DFT results

[r2SCAN] Mn2Fe5 (space group P-1), (001) surface, 12.3 Å film: work function φ = 3.89 eV